Simulation summary

## MgO, C_O center, charge +3, spin 1/2, about Cs symmetry, nucleus: Mg with 5 O at 1.96 to 2.15 Å and 1 C at 2.19 Å, 2.19 Å from the atom with the most spin, mean of 2 alike
HSE06 hybrid DFT results
remark: this charge is never the stable one; the isotropic part lacks core polarization
A_iso(²⁵Mg): 0.12 MHz
b(²⁵Mg) = (A∥ − a)/2: -0.62 MHz